Calculations on Cr2MnZnF8(100) [C2/m, No. 12] (10.2 Å thick layer) with r²SCAN (remark: not the ground state) yield a net spin moment of 1.08 μB/atom.
With r²SCAN, we obtain for AuCu3-type TmPt3 a net spin moment of 0.52 μB/atom.
With HSE06, we obtain for MnNi5(010) [Cmmm, No. 65] (5.2 Å thick layer) a net spin moment of 1.37 μB/atom.
Calculations on the (001) surface of MoSn2O6 [P42/mnm] (19.4 Å film) with HSE06 yield a net spin moment of 0.11 μB/atom.
With MVS, we obtain for a free-standing 2D crystal of CrAlSe3 [Cmc21, No. 36] (1L) a net spin moment of 0.60 μB/atom.
Calculations on Hf2VZn(110) [P4/mmm, No. 123] (6.9 Å thick layer) with r²SCAN yield a net spin moment of 0.63 μB/atom.
With r2SCAN+rVV10, we obtain for FePd3Cu [Cmcm, No. 63] a net spin moment of 0.83 μB/atom.
Calculations on Fe3Al2(010) [Fdd2, No. 43] (12.3 Å thick layer) with HISS (remark: doubtful: the cells may differ in a second way, such as a distortion that only some of them made, so their differences needn't come from the stated change) yield a net spin moment of 1.54 μB/atom.
Calculations on NiAgCu2 [R3m] with HSE06 (remark: doubtful) yield a net spin moment of 0.23 μB/atom.
Calculations on the (100) surface of TiNi8 [I4/mmm] (14.9 Å film) with r²SCAN yield a net spin moment of 0.43 μB/atom.
Calculations on TmH3 [P63/mmc, No. 194] with OFR2 yield a net spin moment of 0.45 μB/atom.
With r²SCAN, we obtain for Cd2MnNbO6 [C2, No. 5] (remark: not the ground state) a net spin moment of 0.40 μB/atom.
Calculations on a slab model of the (001) surface of Hf2CoNi6 (with a thickness of about 12 Å, orientation given in the ordered crystal's own axes) with HSE06 yield a net spin moment of 0.45 μB/atom.
Calculations on SrVO3 [P21/m] with r2SCAN+D3(BJ)-ATM yield a net spin moment of 0.20 μB/atom.
Calculations on the (11-20) surface of NiCu3Al [R3m] (5.2 Å film) with GGA-PBEsol yield a net spin moment of 0.08 μB/atom.
With HSE06, we obtain for the (11-20) surface of MgLa2VO6 [R-3] (8.3 Å film) a net spin moment of 0.10 μB/atom.
With AM05, we obtain for FeCo4Ni8(100) [C2/m, No. 12] (3.9 Å thick layer) a net spin moment of 1.23 μB/atom.
With rVV10, we obtain for a free-standing 2D crystal of Zr2VSe6 [R-3, No. 148] (1L) a net spin moment of 0.12 μB/atom.
With GGA-PBEsol, we obtain for NaOsF6 [C2] a net spin moment of 0.38 μB/atom.
With optB88-vdW, we obtain for Mn2CoNi3Au2N [Fmm2, No. 42] a net spin moment of 0.91 μB/atom.
Calculations on Mn5Fe2(001) [C2/c, No. 15] (6.2 Å thick layer) with GGA-PBEsol (remark: doubtful) yield a net spin moment of 0.32 μB/atom.
With GGA-PBEsol, we obtain for the (110) surface of TiFe2Al [Fm-3m] (8.1 Å film) a net spin moment of 0.40 μB/atom.
Calculations on Fe2CoPd3(110) [P4/mmm, No. 123] (7.5 Å thick layer) with HSE12s yield a net spin moment of 1.71 μB/atom.
With BEEF-vdW, we obtain for the (100) surface of Co3Al2B2 [Cmmm] (5.8 Å film) (remark: doubtful: the cells may differ in a second way, such as a distortion that only some of them made, so their differences needn't come from the stated change) a net spin moment of 0.12 μB/atom.